Crystal & System & Functional & Remark & Bond length d(S-H) [angstrom] & Bond length d(S-Zn) [angstrom] & d(S–Al_ads) [angstrom] & H···S distance as donor D in D–H···S [angstrom] \\
\hline
zinc-blende ZnS(110) with one H$_{2}$S per top-layer Zn, one third dissociated to SH + H & surface S atom (bonded to H and Zn, and to Al of the adsorbate; donating an H bond to S; level with the adsorbate-free surface's top heavy atom; one of 2 alike) beside the adsorbed product of the step S-H* + AlMe3 → S-AlMe2* + CH4, coverage 0.82 × 10¹⁴ cm⁻² & r2SCAN+rVV10 & the surface is metastable, as it has a lower form; the product may have lower forms & 1.35 & 2.33 & 2.36 & 2.49 \\